{"formula": "monoclinic gallium oxide", "case": "complex of Fe incorporated on the Ga sublattice and Zr incorporated on the Ga sublattice, charge +1, spin 5/2, on the Ga site with 6 O at a mean 2.00 Å and the Ga site with 6 O at a mean 2.00 Å, about C1 symmetry, nucleus: O with 2 Ga at 1.84 to 1.95 Å and 1 Fe at 1.92 Å, 1.92 Å from the atom with the most spin", "xc": "PBEsol on HSE06 geometries", "isotropic hyperfine parameter a for ¹⁷O [MHz]": -13.7, "¹⁷O dipolar hyperfine coupling T (A∥ = a_iso + 2T) [MHz]": -2.16, "quadrupolar coupling constant χ of oxygen-17 [MHz]": 3.71, "spin density integrated over the atom's Voronoi cell [electrons]": 0.203}
{"formula": "a 2-atom Rh cluster on Ge(100)-(2×1), with one H on each dimer atom", "case": "lowest form found, including any reaction with the surface", "xc": "HSE06+D3(BJ)//r²SCAN+rVV10", "remark": "the same calculation in r2SCAN+rVV10 missed its lab check; an atom lies within the surface; the lowest form lies wholly beneath the top layer; it reacts with the surface, and a lower structure may well be missing", "energy gain per atom on clustering of isolated adatoms (positive if clustering is favourable) [eV]": 0.76}
{"formula": "ZrSiO4", "sg": "I41/amd", "case": "F on O's site next to N on O's site, charge -1, spin 1/2, about Cs symmetry", "xc": "HSE", "remark": "this charge is never the stable one", "spin population summed over all F atoms [electrons]": 0.04, "spin population summed over all N atoms [electrons]": 0.00, "spin population summed over all O atoms [electrons]": 0.18, "spin population summed over all Si atoms [electrons]": 0.02, "spin population summed over all Zr atoms [electrons]": 0.76}
{"formula": "a shorted capacitor of wurtzite Al0.67Sc0.33N (0001) on Ti-ended TiN(111) and under W(110)", "case": "8 cation planes thick, ordered alloy with zigzag chains of the rarer cation, rock-salt TiN and bcc W strained to fit the film, abrupt single-domain model, polarized away from the top interface", "xc": "RPBE on r²SCAN+rVV10 geometries", "remark": "not checked against measurements; the bottom electrode is strained by up to 5.6%", "normal component of the electric field within the film (negative if directed against the polarisation) [MV/cm]": 4.2}